GGA-PBEsol run on Ti2Co7(001) surface in Fmmm, orthorhombic, 5.8 Å thick film (remark: doubtful) finished: DOS within ~0.2 eV of EF = 1.323 states/eV per atom, spin polarisation of the electronic states near the Fermi level = -56.20 %, largest atomic spin magnetic moment = 1.580 Bohr magnetons
HSE06 run on Ga5Al7 in C2/m, monoclinic, V_Ga^0 (next to 8 Al and 4 Ga), in the aluminum-rich limit, using a cell of 36 atoms (remark: doubtful: it includes the strain energy of another functional's geometry) finished: energy of formation = 0.35 eV